Computed values

## (11-20)-oriented wurtzite BP surface, film thickness 8.0 Å
HSE06@PBE results
VBM depth below vacuum: 6.13 eV

## (11-20)-oriented ordered Sn<sub>0.5</sub>Ge<sub>0.5</sub>Se<sub>0.5</sub>Te<sub>0.5</sub> surface in R3m, rhombohedral, film thickness 6.3 Å
GGA-PBE results
VBM depth below vacuum: 4.79 eV

## (11-20)-oriented rhombohedral BiAlO<sub>3</sub> surface in R3c, rhombohedral, film thickness 10.8 Å
GGA-PBEsol results
remark: doubtful: it includes the strain energy of another functional's geometry
specific surface energy: 1.38 J/m^2

## TaRhTe<sub>4</sub> in Pmn2<sub>1</sub>, orthorhombic
GGA-PBE results
DOS within ~0.4 eV of E<sub>F</sub>: 0.291 states/eV per atom

## (010)-oriented Al<sub>6</sub>P<sub>4</sub>SbAs surface in Cm, monoclinic, film thickness 6.0 Å
GGA-PBE results
electron work function: 4.94 eV

## Co<sub>2</sub>Ni<sub>2</sub>Cu in R-3m, rhombohedral
MACE-MPA-0 (machine-learned potential) results
arithmetic mean of the Voigt and Reuss shear moduli: 92.76 GPa
E<sub>Hill</sub>: 240.8 GPa
elastic stiffness constant C<sub>11</sub>: 352.9 GPa
elastic stiffness constant C<sub>12</sub>: 144.8 GPa
elastic stiffness constant C<sub>13</sub>: 104.2 GPa
elastic stiffness constant C<sub>33</sub>: 377.0 GPa

## In3Ga2P5 in I-4m2
PET-OMAD-S (machine-learned potential) results
arithmetic mean of the Voigt and Reuss shear moduli: 34.19 GPa
E<sub>Hill</sub>: 88.13 GPa
elastic stiffness constant C<sub>11</sub>: 123.6 GPa
elastic stiffness constant C<sub>12</sub>: 29.74 GPa
elastic stiffness constant C<sub>13</sub>: 54.18 GPa
elastic stiffness constant C<sub>33</sub>: 102.8 GPa

## (100)-oriented LaAuAl<sub>3</sub> surface in I4mm, tetragonal, film thickness 8.7 Å
GGA-PBEsol results
specific surface energy: 1.39 J/m^2

## Ga<sub>3</sub>PSb<sub>2</sub> in Imm2, orthorhombic
r²SCAN results
average volume per atom: 25.7 Å³/atom

## ordered Zn<sub>0.25</sub>Cd<sub>0.25</sub>Hg<sub>0.5</sub>S in P-42m, tetragonal
PBEsol0 results
calculated bandgap: 1.86 eV

## (10-10)-oriented LiMg<sub>2</sub> surface in P-3m1, trigonal, film thickness 5.5 Å
GGA-PBEsol results
electron work function: 3.62 eV

## (11-20)-oriented AgIn surface in P-6m2, hexagonal, film thickness 4.8 Å
GGA-PBEsol results
mean nearest-neighbour distance: 2.792 Å
vertical distance between the film's topmost and bottommost nuclei: 3.499 Å
shortest interatomic distance d<sub>min</sub>: 2.732 Å